Simulation summary

| Compound | Case | Functional | Density of states N(E) averaged over approximately E_F ± 0.2 eV [states/eV per atom] |
|---|---|---|---|
| NbWTe₄ | 2D slab, uniaxial strain of +3% in the sheet plane, transverse to the shortest primitive vector | PW91 | 0.688 |